{"compound": "orthorhombic MgCoGa2", "space_group": "Cmcm", "system": "(010) surface plane", "method": "r2SCAN", "remark": "on (010), with the saddle 0.02 eV below the gas", "dissociative adsorption barrier of gas-phase NH3 (r2SCAN) [eV]": 0.00}